DFT results

| formula | system | functional | remark | (2-/0) transition level below the conduction band [eV] | (-/0) acceptor level below the conduction band [eV] | (2-/-) double acceptor level below the conduction band [eV] |
|---|---|---|---|---|---|---|
| an interstitial O2 molecule in amorphous InGaZnO4 of low density (5.24 g/cm³) | at a site beside a void where it rests at charge 0 as a triplet O2 molecule, with O bonded to no metal, and O bonded to no metal | HISS | a learned potential made the glass; not checked against measurements, and a related check on crystals missed; one site in one model | 0.47 | 0.47 | 0.48 |